{"formula": "Ca₅Cd intermetallic", "sg": "No. 12", "xc": "r2SCAN", "density of states within about 0.2 eV of the Fermi energy [states/eV per atom]": 0.959, "Voigt–Reuss–Hill shear modulus [GPa]": 7.06, "Young's modulus (Voigt–Reuss–Hill average) [GPa]": 18.48, "Voigt-Reuss-Hill Poisson ratio ν_VRH": 0.308, "polycrystalline longitudinal sound velocity [km s⁻¹]": 3.344, "shear sound speed (polycrystalline) [km s⁻¹]": 1.762}
{"formula": "Sc2OS2", "sg": "P4/nmm", "case": "+2.4% biaxial strain in the (001) plane", "xc": "TM", "density of states within about 0.2 eV of the Fermi energy [states/eV per atom]": 0.169, "strain energy Es [meV per atom]": 12.19, "mean in-plane stress σ∥ (positive = tensile) [GPa]": 4.801}